Calculated properties

Q: What does RPBE give for the (0001) surface of Ta2InC [P63/mmc]?
A: The adsorption energy of CO calculated with the RPBE functional is -0.01 eV.